DFT-r2SCAN predicts that ScHfNi2Ga4 [Amm2] has a heat of formation of -0.64 eV/atom.